{"compound": "Ni5ZnB4", "space_group": "C2/m", "method": "PBE", "crystallographic density D_x [g/cm3]": 7.47, "energy relative to competing phases [meV atom⁻¹]": 7, "cohesive energy per atom [eV per atom]": 5.26, "N(E_F) [per eV per atom]": 0.34}
{"compound": "CaUF₆", "space_group": "P2₁/m, #11", "method": "r2SCAN+U", "crystallographic density D_x [g/cm3]": 6.32}